Simulation summary

monoclinic hafnium(IV) oxide, (Nb<sub>Hf</sub> + V<sub>O</sub>) complex, O site, CN = 3 (Hf), d<sub>avg</sub> = 2.08 Å, M = 1 μB (q = +2), 0 μB (q = +1) by HISS (remark: a lower electronic state was found; such values missed their lab check) → ΔE<sub>rel</sub> at q = +2, initial geometry q = +1 1.16 eV, HR factor, q = +2, starting at the q = +1 geometry 45, ħΩ (charge +2, +2/+1 configuration coordinate) 21 meV, ΔE<sub>rel</sub> at q = +1, initial geometry q = +2 1.25 eV, HR factor, q = +1, starting at the q = +2 geometry 45, ħΩ (charge +1, +2/+1 configuration coordinate) 23 meV